When Ti₂CoRuSi₂ in No. 160 is calculated with PET-OMat-S (machine-learned potential), the lowest zone-centre optic mode frequency (negative when imaginary) is -56.73 cm-1. When Ti4AuIn3 in P4/mmm is calculated with SevenNet-l3i5 (machine-learned potential), the lowest zone-centre optic mode frequency (negative when imaginary) is 43.48 cm-1. We ran HSE06 on Hf₂Cu₂PbSiAs₂ in No. 115 and found that its lowest zone-centre optic mode frequency (negative when imaginary) is 59.20 cm-1. We ran r2SCAN on BaAuP in I-4m2 and found that its lowest zone-centre optic mode frequency (negative when imaginary) is 43.92 cm-1.